Computed values

With LAK on r2SCAN geometries, we obtain for an O atom (bonded to 1 In, 1 Ga and 1 Zn; 2.73 Å from the defect) at an O vacancy (charge +2; the missing O was bonded to 2 In and 1 Zn; nearest metals In at 2.0 Å, In at 2.1 Å, Zn at 2.8 Å, Zn at 3.5 Å and Ga at 3.6 Å) in amorphous InGaZnO4 (remark: such values missed their lab check; a learned potential made the glass; includes a lasting rearrangement of the glass; the sign means little, as η is near 1) a quadrupole coupling C_Q of ¹⁷O of -3.10 MHz. Calculations on an O atom (bonded to 2 In and 1 Ga; 3.49 Å from the defect) at interstitial H (charge -1; as a hydroxyl; nearest metals Ga at 2.4 Å, Ga at 2.4 Å, Ga at 2.6 Å, In at 2.9 Å and In at 3.1 Å) in amorphous In-Ga oxide (In:Ga = 1:1) with DFT-r2SCAN (remark: such values missed their lab check; a learned potential made the glass; it may ionize in a larger cell; metals trap two of the electrons, and in HSE06 such forms are almost never as stable as charge +1; includes a lasting rearrangement of the glass) yield a quadrupole coupling C_Q of ¹⁷O of 5.52 MHz and a field-gradient asymmetry η of 0.22.